Calculated properties

Sr$_6$ZrO$_8$ [Fm$\bar{3}$m], temperature: 520, mass of: O, mass: 70.0
functional: Boltzmann equation in r2SCAN, with O's mass set to 70
mean lattice thermal conductivity at 520 K by the Boltzmann equation in r2SCAN, with one element's mass changed: 2.22 W/(m K)
lattice thermal conductivity in its best direction at 520 K by the Boltzmann equation in r2SCAN, with one element's mass changed: 2.22 W/(m K)
lattice thermal conductivity in its worst direction at 520 K by the Boltzmann equation in r2SCAN, with one element's mass changed: 2.22 W/(m K)
ratio of the best direction's lattice thermal conductivity to the worst's at 520 K by the Boltzmann equation in r2SCAN, with one element's mass changed: 1.00
mean lattice thermal conductivity with one isotope of each element at 520 K by the Boltzmann equation in r2SCAN, with one element's mass changed: 2.22 W/(m K)
mean width of the phonons, as a share of their frequency, at 520 K by the Boltzmann equation in r2SCAN, with one element's mass changed: 3.20 %